* AlN (10-10) face with all top aluminum sites singly occupied by OH and all top nitrogen sites singly occupied by hydrogen, surface O atom (bonded to 2 H and Al; donating an H bond to Cl, donating an H bond to O; level with the adsorbate-free surface's top heavy atom) beside intact adsorbed AlCl3, surface coverage 1.08 nm⁻²: r²SCAN+rVV10 (remark: the surface is metastable, as it has a lower form; a bond of the surface opens) O-H bond length (min) 1.00 Å, length of the longest oxygen–hydrogen bond 1.03 Å, length of the O–Al bond 1.82 Å, d(H···Cl) of the donated H-bond 2.03 Å, d(H···O) of the donated H-bond 1.53 Å